CoNiAs₂ (space group P3̄m1) by r²SCAN => V/N 13.8 Å^3/atom
In₂AlAs₂Sb (space group P3m1) by PET-OMAD-S (machine-learned potential) => V/N 28.3 Å^3/atom
YSc₃Al₂N₆ (space group C2) by PET-OMat-S (machine-learned potential) => V/N 11.2 Å^3/atom
TiIrSi₂ (space group P2₁/m) by GGA-PBE => V/N 14.4 Å^3/atom